Simulation summary

Bi<sub>3</sub>Pt<sub>2</sub>Fe<sub>2</sub>Zr<sub>4</sub>Sb [C2] / PET-OMat-S (machine-learned potential) / wavenumber of the lowest-lying optical phonon at the Brillouin zone centre (negative if imaginary) 77.86 cm-1
TaSc<sub>3</sub>O [Pm-3m] / LDA / wavenumber of the lowest-lying optical phonon at the Brillouin zone centre (negative if imaginary) 123.8 cm-1
AlIn<sub>3</sub>P<sub>2</sub>Sb<sub>2</sub> [P3m1] / PBEsol / wavenumber of the lowest-lying optical phonon at the Brillouin zone centre (negative if imaginary) 24.81 cm-1
beta-hafnium molybdate, -3% uniaxial strain along [100] / HSE06 / wavenumber of the lowest-lying optical phonon at the Brillouin zone centre (negative if imaginary) 74.66 cm-1
Ga<sub>7</sub>N<sub>3</sub>Sb<sub>4</sub> [R3] / r2SCAN / wavenumber of the lowest-lying optical phonon at the Brillouin zone centre (negative if imaginary) 72.04 cm-1
W<sub>2</sub>SrSi<sub>2</sub>C [P4/mmm] / SOGGA11 / wavenumber of the lowest-lying optical phonon at the Brillouin zone centre (negative if imaginary) 117.1 cm-1
hexagonal Pd<sub>2</sub>Ge [P-62m], -1% biaxial strain in the (0001) plane / PBEsol / wavenumber of the lowest-lying optical phonon at the Brillouin zone centre (negative if imaginary) 61.22 cm-1
Zr<sub>2</sub>LuN<sub>3</sub> [I4/mmm] / MACE-MPA-0 (machine-learned potential) / wavenumber of the lowest-lying optical phonon at the Brillouin zone centre (negative if imaginary) 135.8 cm-1